Calculated properties

## clean monoclinic HfO2(-111) surface, O atom (in C5HF6O2; bonded to C, and to Hf of the surface; one of 2 alike) of reacted hexafluoroacetylacetone (enol) (split into C5HF6O2 (on Hf) and H (on O)), coverage 0.76 × 10¹⁴ cm⁻²
r²SCAN ΔSCF on r²SCAN+rVV10 geometries results
remark: not checked against measurements; other products may be lower; less sure, as electrons probably drifted into a level that the hole pulls down
core-level O 1s binding-energy shift (relative to O bonded to C in gaseous Hhfac): -1.49 eV
final-state (screening) part of the O 1s shift (relative to O bonded to C in gaseous Hhfac): -1.37 eV

## the reaction CH3C(CH2)NCHC* → CH2C(CH2)NCHC* + H* on Ni-terminated δ-Ni2Si(100) (axes b < a < c)
harmonic transition-state theory on r²SCAN+rVV10//rev-vdW-DF2 results
remark: the same calculation in rev-vdW-DF2 missed its lab check on barriers; the surface itself rearranges
log10 k_fwd (s⁻¹) at 200 °C: 4.8
log10 k_fwd (s⁻¹) at 300 °C: 6.2
log10 k_fwd (s⁻¹) at 400 °C: 7.2
log10 of the reverse rate constant in s⁻¹ at 300 °C, per site at unit coverages: 7.6

## TiSi2 in Cmcm, Ti on Si's site, site of multiplicity 4 and symmetry m2m, lowest such form found
r2SCAN results
point-defect relaxation volume from a 108-site supercell calculation: 6.4 Å³
Bader net charge of the titanium atom in the antisite defect: 0.94 e

## diamond cubic elemental silicon in Fd-3m, selenium-vacancy complex, charge +1, spin 1/2, about Cs symmetry, nucleus: Si with 3 Si at 2.34 Å, with the most spin
HSE06 results
local spin population from Voronoi analysis: 0.539 electrons
atomic s spin population ρs (PAW sphere): 0.036 electrons
p-projected spin magnetization within the atom's PAW sphere: 0.179 electrons
Nd↑ − Nd↓ in the atom's PAW sphere: -0.002 electrons

## gaseous AlCl, name: aluminium monochloride
ωB97M-V without VV10//ωB97X-D3(BJ) results
remark: not checked against measurements
static electronic polarizability (αxx + αyy + αzz)/3: 7.84 Å³

## In-Ga-Zn oxide (amorphous, 1:3:6 metal atomic ratio), Ga atom (bonded to 4 O at 1.81 to 1.87 Å), defect-free, melt-quenched sample 4
LAK on r²SCAN geometries results
remark: such values missed their lab check; a learned potential made the glass
⁷¹Ga quadrupolar coupling constant C_Q: 6.5 MHz

## α-Al2O3 in R-3c, N on O's site next to a vacancy of O, charge +3, atom: O with 1 N at 1.56 Å and 2 Al at 1.88 Å, 1.6 Å from the defect
r²SCAN ΔSCF results
remark: such values missed their lab check
change in oxygen 1s binding energy from its perfect-crystal value: 2.13 eV
initial-state O 1s binding-energy shift with respect to the pristine crystal: 2.67 eV
core-hole screening component of the oxygen 1s XPS chemical shift vs. the defect-free crystal: -0.54 eV

## the reaction Ru(acac)3(g) + 3 chd(g) → Ru(s) + 9/2 cyclo[CH2CH2CH2CH2CHCH](g) + 6 CO(g), acac: acetylacetonate, chd: 1,3-cyclohexadiene
ωB97M(2) with measured sublimation enthalpies results
remark: the same calculation in ωB97M-V missed its lab check
reaction enthalpy at 298 K: 0.54 eV

## gas-phase dissociative electron attachment e⁻ + S(OH)(OiPr) → S(OiPr)⁻ + OH
r²SCAN-D4//ωB97X-D3(BJ) results
remark: not checked against measurements
minimum energy thermochemically required for the reaction at 0 K: 1.45 eV

## wurtzite AlN with Mg on 16.7% of the cation sites and Si on 16.7% of the cation sites, (0001) film at -1% biaxial strain, one quasi-random Al32Mg8Si8N48 cell, single domain
LDA results
remark: not checked against measurements
e33 piezoelectric coefficient: 1.39 C/m²
e31 piezoelectric coefficient: -0.70 C/m²
e15 piezoelectric coefficient: -0.43 C/m²
substrate-clamped piezoelectric coefficient (e31,f): -1.13 C/m²

## bare W(110), reaction HfCp(OMe)3 → Hf(C5H5)(OMe)2* + OMe* (HfCp(OMe)3 = (cyclopentadienyl)trimethoxohafnium) at a full inhibitor layer of butanethiol (bound by BuSH → C4H9* + S* + ½ H2; 2.7 per nm²), 1.48 nm² cell
optB88-vdW//r²SCAN+rVV10 results
remark: not checked against measurements; the inhibitors move aside, over an unknown barrier
reaction energy from the separated reactants to the adsorbed products: -0.12 eV

## zinc-blende gallium(III) arsenide, hydrogen interstitial complexed with a vacant arsenic site, charge +1, spin 1/2, about Cs symmetry, nucleus: Ga with 4 As at 2.45 to 2.47 Å, 4.09 Å from the atom with the most spin, mean of 2 alike
r²SCAN on HSE06 geometries results
remark: this charge is never the stable one
local spin population from Voronoi analysis: 0.019 electrons